Computed values

Q: What does DFT (r2SCAN) give for La2Ni3IrGe4 (P-4m2)?
A: The avg. Bader charge (La) is 1.55 e, the avg. Bader charge (Ni) is -0.38 e, the avg. Bader charge (Ir) is -1.07 e and the avg. Bader charge (Ge) is -0.22 e.

Task: estimate the DFT (r2SCAN) result for TaRhCu (Ama2).
Answer: elastic constant C44 81.2 GPa, elastic constant C55 87.1 GPa and elastic constant C66 0.2 GPa

Q: What does DFT (r2SCAN) give for GdAlO3 (Pm-3m)?
A: The bulk modulus is 222 GPa.
In the lab, GdAlO3 (Pnma) shows a bulk modulus of 203 GPa.

Task: estimate the r2SCAN+rVV10 result for Sr2GaTeSe5 (Cmc21).
Answer: N(E_F) 0.074 per eV per atom

Q: What does DFT (r2SCAN) give for La6ReO12 (R-3)?
A: The in-plane (ab) electron effective mass is 17 m₀ and the electron m* (∥ c) is 12 m₀.

Q: What does DFT (r2SCAN) give for LaNiAuGe2 (I-4m2)?
A: The ħω_p (intraband, unscreened) is 4.89 eV, the lowest principal unscreened plasma frequency is 4.29 eV, the lowest bulk plasmon energy is 13.89 eV, the percentage of solar radiation absorbed by an opaque slab is 47 %, the visible light transmittance of a 10 nm film is 27 % and the spectral width of the hyperbolic regime is 0.00 eV.

Q: What does DFT (r2SCAN) give for platinum digermanide (P21/c)?
A: The perceptual lightness L* is 73, the CIE 1976 a* coordinate is 3, the b* (CIELAB color) is -1 and the metric chroma C*_ab is 3.

Q: What does r2SCAN+U give for Zn2Fe(PO4)2·4H2O (P21/c)?
A: The separation of the two highest valence bands in the VBM spin channel is 0.00 eV and the energy spacing ΔE between the α- and β-spin valence-band tops is 1.30 eV.